Calculated properties

Crystal  Case  Functional  Remark  Result
Si0.5Ge0.5 biaxially strained to match the underlying Si(001) substrate  Ge atom (bonded to 4 Si at 2.39 to 2.40 Å; 3.9 Å from the defect's centre; 0.7 Å into the Si0.5Ge0.5 from the interface) at a Si vacancy (charge 0; 3.5 Å into the Si0.5Ge0.5 from the interface) in a stack  PBEsol ΔSCF on HSE06 geometries  atoms' shifts narrowly missed their lab check; one small model of the interface  Ge 2p binding energy minus its average over interior sites of the Si0.5Ge0.5 without the defect -0.12 eV; Ge 2p binding energy shift due to initial-state effects, relative to the line averaged over the Si0.5Ge0.5 interior before the defect is introduced -0.09 eV; ΔE_B(Ge 2p), final-state component, referred to the average line inside the Si0.5Ge0.5 in the defect-free structure -0.03 eV
cubic yttrium oxide  O–Ge defect pair (O(i)–Ge(Y)), charge +1, on the Y site with 6 O at 2.25 to 2.33 Å, atom: Ge with 5 O at 1.82 to 1.99 Å, part of the defect  r2SCAN ΔSCF  such values missed their lab check  Ge 2p core-level binding energy shift relative to substitutional Ge on the Y site in charge state +1 0.05 eV; Ge 2p initial-state CLS vs. Ge_Y (q = +1) 0.14 eV; core-hole screening contribution to the Ge 2p binding-energy shift with respect to substitutional Ge_Y with charge +1 -0.09 eV
HfO2/SiO2 on Si0.75Ge0.25(001) strained to Si  Ge atom (bonded to 1 B at 2.08 Å, 2 Si at 2.38 to 2.40 Å and 1 Ge at 2.43 Å; bonded to the added B; 1.7 Å into the Si0.75Ge0.25 from the Si0.75Ge0.25/SiO2 interface at the channel's lower face) at a Si dangling bond (backed by two Ge and one O) with B in place of the Si (charge 0; 0.9 Å into the Si0.75Ge0.25 from the Si0.75Ge0.25/SiO2 interface at the channel's lower face) in a stack  PBEsol ΔSCF on HSE06 geometries  atoms' shifts narrowly missed their lab check; one small model of the interface; the alloy is an ordered stand-in  change in the same atom's Ge 2p binding energy on introducing the defect -0.04 eV; Ge 2p core-level shift in the initial-state approximation, with respect to the same atom in the absence of the defect -0.05 eV; Ge 2p chemical shift due to final-state effects, relative to the same atom in the defect-free system 0.01 eV
A-type lanthanum oxide  Ge–F defect pair (Ge(La)–F(O)), charge +2, on the O site with 6 La at 2.73 Å, atom: Ge with 4 O at 1.78 to 1.81 Å, part of the defect  r2SCAN ΔSCF  such values missed their lab check  Ge 2p core-level binding energy shift relative to substitutional Ge on the La site in charge state +1 0.07 eV; Ge 2p initial-state CLS vs. Ge_La (q = +1) 0.06 eV; core-hole screening contribution to the Ge 2p binding-energy shift with respect to substitutional Ge_La with charge +1 0.01 eV